Computed values

Crystal; Space group; System; Method; Remark; Result
Lu2SSe2; C2; -; SevenNet-l3i5 (machine-learned potential); -; "G_VRH 26.07 GPa; E_VRH 65.54 GPa; highest Gamma-point phonon wavenumber of the calculated cell 258.9 1/cm; energy relative to the Immm ordering -3.439 meV per atom; Poisson's ratio (Hill) 0.257; longitudinal wave speed c_L in a polycrystal 3.438 km/s"
MnNi15; Pm-3m; -; vdW-DF2; -; formation energy per atom 0.06 eV/atom
SeO4; C2/c; -; rVV10+SOC; not the ground state; "largest on-site spin moment 0.457 μB; maximum absolute m_orb over all atomic sites 0.001 μB"
BaSrZn2Cl8; I-4; -; DFT-PBEsol; -; formation energy per atom -1.88 eV/atom
MgPtNiIn; F-43m; [111] axis strained uniaxially by +1%; optB88-vdW; -; "electronic density of states near the Fermi level (within about 0.2 eV) 0.527 states/eV per atom; average band velocity magnitude at E_F 6.624 10⁵ m/s; strain-induced change in total energy 0.802 meV per atom; applied uniaxial stress (σ > 0 for tension) 1.586 GPa"
Rh3Ni3Ru2Al8; P4/mmm; +0.5% biaxial strain in the (001) plane; DFT-PBEsol; -; "electronic density of states near the Fermi level (within about 0.4 eV) 0.349 states/eV per atom; strain-induced change in total energy 0.722 meV per atom; avg. in-plane stress (+ = tension) 1.586 GPa"
ScRuC2; P4/nmm; -; DFT-PBEsol; -; volume per atom 11.5 Å^3/atom
NbAu6Ag; C2/m; -2.4% uniaxial strain along [001]; PET-MAD-S 1.6 (machine-learned potential); -; "strain-induced change in total energy 1.503 meV per atom; applied uniaxial stress (σ > 0 for tension) -1.048 GPa"
In2GaAlSb4; Amm2; +1% biaxial strain in (001), no Poisson relaxation; MACE-MPA-0 (machine-learned potential); -; min. optical phonon freq. at Γ (imag. as negative) 37.29 1/cm
LuGeTeO6; P312; -; DFT (r2SCAN); -; volume per atom 12.2 Å^3/atom
SrLaCu2In12; I4/mmm; -; DFT-PBEsol; -; formation energy per atom -0.18 eV/atom
MnRhNiGa; Pmmm; -; AM05; doubtful: it includes the strain energy of another functional's geometry; formation energy per atom -0.33 eV/atom